Calculations on SrYB₁₂ (P4/mmm, tetragonal) with r²SCAN yield a ħω_p of 3.88 eV, a root-mean-square Fermi velocity of 8.88 ×10⁵ m/s, an electrical resistivity times electron MFP of 29.6 ×10⁻¹⁶ Ω m², a min. plasma freq. of 3.26 eV, a maximum plasma frequency of 4.16 eV and a resistivity scaling figure of merit ρλ for the best axis of 25.8 ×10⁻¹⁶ Ω m².
Calculations on Ba₂PdAuAl₆ (R3̄m, rhombohedral) with r²SCAN yield a wavelength at the reflectance minimum of 480 nm and a R_min at the reflectivity dip of 53 %.
With r2SCAN+rVV10, we obtain for Rb₄La₃SbS₈ (R3̄m, rhombohedral) a mean atomic volume of 29.6 Å³/atom.
With r²SCAN, we obtain for π-ErBO₃ (remark: 4f levels left out) a slope of Eg versus pressure of 24.6 meV/GPa, a calculated band-gap deformation potential dE_g/d ln V of -4.58 eV, a calculated logarithmic volume derivative of the minimum direct bandgap of -4.73 eV and a K of 186 GPa.